Simulation summary

r²SCAN+rVV10 with HSE06 band edges predicts that stannite-type Cu2CdSnTe4 (001) deposited on tetragonal Sr2ZnN2 (001) has a valence offset (film less substrate) of -0.157 eV and a conduction offset (film less substrate) of -1.27 eV.
r²SCAN+rVV10 with HSE06 band edges predicts that Pnma GeSe(100) on Fm-3m PbTe(100) has a valence offset (film less substrate) of 0.0914 eV and a conduction offset (film less substrate) of 1.04 eV.
r²SCAN+rVV10 with HSE06 band edges predicts that monoclinic ZrSe3 (101) deposited on monoclinic Ba2Bi2O5 (100) has a valence offset (film less substrate) of 1.58 eV and a conduction offset (film less substrate) of -0.197 eV.
r²SCAN+rVV10 with HSE06 band edges gives Fm-3m PbS(111) on P63/mmc MoTe2(0001), fit 2 a valence offset (film less substrate) of 0.929 eV and a conduction offset (film less substrate) of 0.164 eV.
r²SCAN+rVV10 with HSE06 band edges predicts that Cmce P(010) on Cmc21 Si2N2O(010) has a valence offset (film less substrate) of 2.86 eV and a conduction offset (film less substrate) of -3.40 eV.
r²SCAN+rVV10 with HSE06 band edges predicts that tetragonal Ca4As2O (001) deposited on tetragonal SnO2 (110), coincidence cell 2 has a valence offset (film less substrate) of 2.93 eV and a conduction offset (film less substrate) of 1.93 eV.
r²SCAN+rVV10 with HSE06 band edges gives Fm-3m BaF2(111) on P-3m1 Ge2Sb2Te5(0001) a valence offset (film less substrate) of -4.72 eV and a conduction offset (film less substrate) of 3.78 eV.
r²SCAN+rVV10 with HSE06 band edges predicts that pyroxene-type BiGaO3 (010) deposited on rhombohedral Sb2Te2Se (0001) has a valence offset (film less substrate) of -0.713 eV and a conduction offset (film less substrate) of 2.02 eV.